Computed values

HSE06 gives a B interstitial defect (B_i) in AsGeSe [Pnna] a shortest B–As bond length, q = 0 of 2.04 Å and a shortest B–As bond length, q = -3 of 2.06 Å.